Simulation summary

crystal & symmetry & case & functional & net spin moment [μB/atom] \\
\hline
Fe3Ir & P4/mmm & +3.6% biaxial strain in the (001) plane & TM & 2.26 \\